First-principles data

amorphous SiO2 with an OH coverage of 4.1 nm⁻², etch step (*O)3Si(OH) + HF(g) + H2O(g) → (*O)3SiF + H2O(g) + H2O(g) (HF replacing OH, with H2O as the proton's relay), at a site where one Si atom starts bonded to O at 1.59, O at 1.61, O at 1.64, O at 1.65 Å, 1.45 nm² cell
functional: RPBE//r²SCAN+rVV10
remark: not checked against measurements; one patch of a glass that a learned potential made; one site of one small amorphous model; the surface is metastable, as it has a lower form
co-adsorption energy of both molecules before reaction (negative if bound): -0.77 eV
reaction energy (from the separated reactants to the separated products): -0.33 eV
reaction energy (from the separated reactants to the adsorbed products, before desorption): 0.01 eV
desorption energy of both gaseous products: -0.34 eV